Simulation summary

Al(CH3CH(CH2)CH3)3Cl adsorbed on Al-terminated RuAl(100); RPBE//rev-vdW-DF2 (remark: the same calculation in rev-vdW-DF2 missed its lab check); formation energy relative to Al(s), CH4(g), HCl(g) and H2(g) 7.97 eV
MgCu4In (space group F-43m), monocrystalline, zero surface specularity, mean over crystallographic orientations; r2SCAN + a Boltzmann size-effect model (remark: not checked against measurements; its bulk resistivity comes from a calculation that missed its lab check); film resistivity ρ at t = 5 nm, T = 295 K 17.4 μΩ cm; film resistivity ρ at t = 10 nm, T = 295 K 13.2 μΩ cm; film resistivity ρ at t = 20 nm, T = 295 K 10.9 μΩ cm; film resistivity ρ at t = 50 nm, T = 295 K 9.61 μΩ cm
Si3Ge (P-4m2) with P on 3.12% of the Ge sites (3.8×10²⁰ cm⁻³), ordered alloy, periodic array of neutral dopants, at the undoped r2SCAN lattice, no spin-orbit coupling; TASK on r2SCAN geometries (remark: not checked against measurements); number of delocalised electrons contributed per dopant 1
polar Pca2₁ phase of HfO2 with 12.5 cat.% Gd and 12.5 cat.% Nb, at zero stress, single quasirandom Hf24Gd4Nb4O64 supercell without domain walls, tensor axes: 1 long axis, 3 along P (P = 0 in fluorite); r2SCAN (remark: not checked against measurements); piezoelectric coefficient d33 -2.6 pm/V; piezoelectric coefficient d31 -7.8 pm/V; piezoelectric coefficient d32 -2.0 pm/V; piezoelectric coefficient d15 -5.5 pm/V; piezoelectric coefficient d24 9.3 pm/V; d33,f of a substrate-clamped film along the c axis -4.98 pm/V
aluminum antimonide (space group F-43m), (110) antiphase boundary, n = 10×10²⁰ cm⁻³; PBEsol on r2SCAN geometries (remark: not checked against measurements); fault energy per unit area 363 mJ/m²
amorphous InGaZnO_x (In/Ga/Zn molar ratio 1/1/2), O atom (bonded to 2 Ga and 1 Zn at 1.84 to 1.97 Å), sample 6, generated by quenching, no defect introduced; HSE06 on r2SCAN geometries (remark: such values missed their lab check; a learned potential made the glass); NQCC C_Q for ¹⁷O 5.81 MHz
LaF3(0001), reaction La* + PMe3(g) → La(PMe3)* at a top La atom (originally bonded to 9 F), 1.33 nm² cell; ωB97M-V//r2SCAN+rVV10 (remark: not checked against measurements); ΔE_uptake of the ligand -0.92 eV
gas-phase dissociation AlEtCl⁻ → AlCl + C2H5⁻; ωB97M-V//ωB97X-D3(BJ) (remark: not checked against measurements); dissociation energy (T = 0 K) 2.94 eV
an isolated pair of neutral H and Na atoms, lowest electronic state found, spin-unrestricted; scalar-relativistic r2SCAN; ⟨S²⟩ value at R = 1.2 Å 0.00; ⟨S²⟩ value at R = 1.3 Å 0.00; ⟨S²⟩ value at R = 1.4 Å 0.00
silicon, Mn(Si), charge -2, spin 5/2, about Td symmetry, nucleus: Mn with 4 Si at 2.43 to 2.44 Å, part of the defect and with the most spin; PBEsol on HSE06 geometries (remark: not checked against measurements); nuclear quadrupole coupling constant of ⁵⁵Mn 0.00 MHz
Ru(0001) with 1.0×10¹⁴ F/cm² on its terrace, etch step *RuOF + *F → RuOF2(g) (the Ru is an adatom, and takes F from the terrace), 1.01 nm^2 surface supercell; rev-vdW-DF2//r2SCAN+rVV10 (remark: not checked against measurements; its electronic state is in doubt); reaction energy with the products still adsorbed 0.15 eV
bare Pt(111) versus amorphous SiO2 with 4.1 OH per nm², initial uptake of HfCl4 after the inhibitor 3-hexyne (100 Pa; a layer with a one-molecule gap in each cell wherever it stays), precursor at 10 Pa; transition-state theory on r2SCAN+rVV10 (no better than guessing on published processes) (remark: this method missed its lab check on sticking probabilities; first steps on ideal surfaces, not a film's selectivity; one patch of a glass that a learned potential made; the limits are for a further step that takes 1 s or no time; the slab has a lower form; this approach missed its lab check on selectivity; uptake on Pt(111) may be too low); lower estimate of log10 of the relative uptake rate, Pt(111) vs. SiO2, at T = 250 °C -6.2; lower estimate of log10 of the relative uptake rate, Pt(111) vs. SiO2, at T = 350 °C -7.8; upper end of the range of log10(rate on Pt(111) / rate on SiO2) for uptake at 250 °C 0.0; upper end of the range of log10(rate on Pt(111) / rate on SiO2) for uptake at 350 °C 0.0
HfO2 (Pca2₁) doped with Ti at 18.8% of the cation sublattice, cell and ions relaxed to zero stress, single Hf26Ti6O64 SQS cell; PBEsol (remark: not checked against measurements; uncertain, as one strain is very soft); isotropic aggregate bulk modulus, (KV + KR)/2 171 GPa; arithmetic mean of the Voigt and Reuss shear moduli 100 GPa
amorphous Ga-Zn oxide (Ga:Zn = 1:2), Zn atom (bonded to 4 O at 1.88 to 2.01 Å), defect-free, quenched sample 1; HSE06 on r2SCAN geometries (remark: such values missed their lab check; a learned potential made the glass); ⁶⁷Zn C_Q -22.4 MHz
gas-phase dissociation SnH2(OMe)⁻ → SnH2 + OCH3⁻; ωB97M-V//ωB97X-D3(BJ) (remark: not checked against measurements); dissociation energy (T = 0 K) 2.85 eV
hydroxylated monoclinic-phase HfO2 (-111), OH site density 2.3 per nm² terminal plus 2.3 per nm² bridging, reaction O-H* + Ir(acac)3 → O-Ir(acac)2* + Hacac (first ligand exchange), periodic surface cell, 1.31 nm²; HSE06-D3(BJ)//r2SCAN+rVV10 (remark: not checked against measurements); energy of desorption of the gaseous product 1.92 eV
Ca-substituted m-phase Hf0.5Zr0.5O2 (P21/c) with a Ca cation fraction of 6.25% and a compensating O-vacancy fraction of 3.12%, on a (001) polar-phase template at -2% epitaxial strain, in its own energetically favored orientation, one Hf15Zr15Ca2O62 quasirandom configuration; r2SCAN+rVV10; average effective coordination number of Ca 5.6; average length of bonds to Ca 2.260 angstrom; average effective coordination number of Hf 6.5; average length of bonds to Hf 2.104 angstrom; average effective coordination number of Zr 6.4; average length of bonds to Zr 2.115 angstrom
dinickel silicide (space group Pnma), interstitial fluorine (F(i)) diffusion, highest saddle point on the [010] migration path, F adjacent to 1 Si and 2 Ni; r2SCAN; q_Bader(F) -0.93 e; V_Bader(F) 8.0 Å3
single gas-phase pair of neutral Se and Pt atoms, lowest state found, E(AB) − E(A) − E(B); scalar-relativistic ωB97M-V (remark: not checked against measurements; lacks spin-orbit coupling, which matters here); energy relative to the separated atoms at R = 1.8 Å -0.257 eV; energy relative to the separated atoms at R = 2 Å -3.001 eV
bare cubic TaN(100), distorted, surface Ta atom (bonded to H and 5 N; 0.6 Å below the adsorbate-free surface's top heavy atom; one of 2 alike) beside intact adsorbed SiH4, coverage 0.65 per nm²; RPBE ΔSCF on r2SCAN+rVV10 geometries (remark: its lab check passed, but had no case like this; the thin slab distorts; the surface is metastable, as it has a lower form; the slab is probably too thin, so it may be 0.4 eV off; its calibration, in a metal, may not carry over; at best metastable, as a reacted form is lower); tantalum 4f7/2 electron binding energy below the Fermi level after calibration against a single experimental peak 23.66 eV
regular Si atom (as a self-trapping site) near the interface of monoclinic HfO2(001) on amorphous SiO2, a-SiO2 side, 0.6 Å from interface 1, site with 4 O nearest neighbors; HISS (remark: one site in one model; includes a wider rearrangement of the stack; the same calculation in HSE06 missed its lab check); ε(0/-2) − E_VBM (monoclinic HfO2) 5.96 eV
CF2/AlN(10-10), clean surface, not dissociated, surface concentration 1.08E14 cm-2; r2SCAN+rVV10 (remark: at best metastable, as a reacted form is lower in r2SCAN+rVV10); length of the shortest adsorbate-to-surface C-Al bond 2.14 angstrom; length of the shortest adsorbate-to-surface C-N bond 1.50 angstrom; largest change in C-F bond length on adsorption 0.082 angstrom
amorphous InGaZnO_x (In/Ga/Zn molar ratio 2/3/1), O atom (neighbours Ga at 1.85 Å (which has 4 O), Ga at 1.86 Å (4 O), In at 2.13 Å (5 O); 3.92 Å from the defect) at an O vacancy (charge 0; the missing O was bonded to 1 In and 3 Ga; nearest metals In at 1.8 Å, Ga at 2.0 Å, Ga at 2.3 Å, Ga at 2.3 Å and Zn at 3.5 Å); LAK on r2SCAN geometries (remark: such values missed their lab check; a learned potential made the glass); NQCC C_Q for ¹⁷O 5.21 MHz; electric field gradient asymmetry parameter 0.42
gaseous CCl⁺, singlet, cation of: chloromethylidyne radical; ωB97X-D3(BJ); net Hirshfeld charge on the C atom 0.39 e; net Hirshfeld charge on the Cl atom 0.61 e
thermal ALD of NiSi2 on Si-terminated NiSi2(111) from NiCp(NO), then Si2Cl6, then H2, doses: 10 Pa for 2 s then 100 Pa for 10 s then 100 Pa for 10 s, with 5 s purges; a mean-field microkinetic model on optB88-vdW//rev-vdW-DF2 (worse than guessing on published processes) (remark: this model missed its lab check; growth from the precursor alone may be false; the model has no sink for the precursor's carbon, so any that stays limits growth; some by-products' volatility is assumed; saturation is unsure, as dense layers rebuild the surface; no growth of NiSi2, with solid SiO2 favoured; that may be false, as this functional puts deposition too far uphill); net Ni growth per cycle at 400 °C 0.00 atoms/nm²; net Si growth per cycle at 400 °C 0.00 atoms/nm²
PZT 50/50 (space group R3m), Cu(i); r2SCAN with HSE06 band edges (remark: a lower state may be missing; a charge may not be stable; a further charge may be stable); q_min (lowest stable charge state) -1 e
MoCl2* on Mo(111); RPBE//rev-vdW-DF2 (remark: the same calculation in rev-vdW-DF2 missed its lab check; some starts fell apart, so it may be short-lived); formation energy, ΔE_form, using solid Mo, HCl gas and H2 gas as references -3.51 eV
C2H2 on clean Cu(111), not dissociated, surface concentration 1.14E14 cm-2; RPBE (remark: the same calculation in r2SCAN+rVV10 missed its lab check); E_slab+ads − E_slab − E_ads,free -0.83 eV
Si0.5Ge0.5(100)-(2×1) with one H per dimer atom, at an adsorbed HF amount of 2.4 nm⁻², 1.23 nm^2 surface supercell; r2SCAN+rVV10 (remark: a rebuilt layer, which a real surface needn't reach; one random arrangement of the alloy; this method missed its lab check on level shifts); shift of the vacuum level from the unmodified surface, relative to the potential deep in the slab 0.42 eV
short-circuited Ag(111)/wurtzite AlN(0001)/Ag(111) capacitor, single-domain film of 8 cation layers, abrupt interfaces, fcc-Ag coherently strained to the film; TASK on r2SCAN+rVV10 geometries (remark: the same calculation in r2SCAN+rVV10 missed its lab check; the electrode is strained by up to 5.3%; an electrode reconstructed; includes any change in the interface's bonding); Φn(P away from electrode) − Φn(P toward electrode) 1.47 eV
clean (001) surface of C54-TiSi2, reaction Hf(NMe2)4 → Hf(NMe2)3* + NMe2* (Hf(NMe2)4 = tetrakis(dimethylamido)hafnium) at a full inhibitor layer of 3-hexyne (bound by hexyne → C6H9* + H*; 2.6 per nm²), 1.57 nm² surface unit cell, gas-phase pressure of 10 Pa; transition-state theory on r2SCAN+rVV10 (remark: not checked against measurements; the product can fall back, so it assumes a further step that takes 1 s; the slab has a lower form; with estimated vibrations); log10 of the net rate per site in s⁻¹ at 150 °C, for this reaction in the absence of competing ones -37.9; log10 of the net rate per site in s⁻¹ at 250 °C, for this reaction in the absence of competing ones -34.3; log10 of the net rate per site in s⁻¹ at 350 °C, for this reaction in the absence of competing ones -31.8
hydroxylated (-111) face of monoclinic-phase ZrO2 bearing 4.5 bridging OH groups per square nanometer, Cl atom (in ClF; bonded to F, and to 2 O of the surface) of reacted ClF3 (split into ClF (on O) and 2 × F (on Zr)), surface coverage 0.75 nm⁻²; r2SCAN on r2SCAN+rVV10 geometries (remark: other products may be lower; less sure, as electrons probably drifted into a level that the hole pulls down); Bader charge of Cl with the core hole (hole charge included) 1.01 e; change in adsorbate Bader electron population from the ground state to the core-hole state (overestimates electron transfer) 0.79